We ran r2SCAN on an In atom (with a share of the trapped electrons; neighbours O at 2.15, 2.18 and 2.19 Å; nearest metal Ga at 2.77 Å; 1.6 Å from the defect) at an O vacancy (charge 0; the missing O was bonded to 1 In and 1 Ga; nearest metals In at 1.6 Å, Ga at 1.6 Å, In at 3.2 Å, Zn at 3.6 Å and Ga at 3.8 Å) in low-density amorphous InGaZnO4 (4.75 g/cm³) (remark: not checked against measurements; a learned potential made the glass; with the core hole its sign may differ) and found that its initial-state In 1s binding-energy shift (relative to its element's mean in the defect-free film) is 0.66 eV and its initial-state In 1s binding-energy shift (relative to the same atom without the defect) is 0.50 eV.